First-principles data

With r²SCAN, we obtain for an O atom (bonded to 4 In; 3.37 Å from the defect) at interstitial H (charge -1; as a hydroxyl; nearest metals In at 2.7 Å, In at 2.7 Å, In at 2.7 Å, In at 2.8 Å and Ga at 3.1 Å) in amorphous phase of In-Ga-Zn-O with 3:1:1 cation stoichiometry (remark: such values missed their lab check; a learned potential made the glass; metals trap two of the electrons, and in HSE06 such forms are almost never as stable as charge +1; includes a lasting rearrangement of the glass) a ¹⁷O NMR quadrupolar coupling parameter C_Q of -3.12 MHz and an asymmetry η_Q of the quadrupole coupling tensor of 0.30. Calculations on a Ga atom (bonded to 4 O at 1.87 to 1.93 Å) in a-Ga2O3 (quenched structure 6, no defects) with LAK on r2SCAN geometries (remark: such values missed their lab check; a learned potential made the glass) yield a ⁷¹Ga C_Q of -21.9 MHz.